DFT results

According to DFT (PBEsol), Hf3BN (No. 160) has a lowest zone-centre optic mode frequency (negative when imaginary) of 86.13 1/cm, a basal-plane ρe-ph at 300 K of 39.98 μΩ·cm, an e-ph resistivity at 300 K (I ∥ c) of 45.76 μΩ·cm, an electron-phonon coupling parameter of 0.348 and an electron mean free path at 300 K of 4.551 nm. At the HSE06 hybrid DFT level, WRu3Si4 (No. 146) (constrained to the WRu3Ge4 lattice) shows a lowest zone-centre optic mode frequency (negative when imaginary) of 118.4 1/cm.